tetragonal WSi2 (I4/mmm) / vdW-DF-C09 / mean density of states in a window of roughly ±0.2 eV centred on EF: 0.085 states/eV per atom
PaSb2 (P4/nmm) / DFT-PBEsol / mean density of states in a window of roughly ±0.2 eV centred on EF: 1.182 states/eV per atom / arithmetic mean of the Voigt and Reuss shear moduli: 45.41 GPa / Young's modulus (Voigt–Reuss–Hill average): 117.0 GPa / elastic stiffness c11: 147.5 GPa / elastic stiffness c12: 90.60 GPa / elastic stiffness c13: 55.05 GPa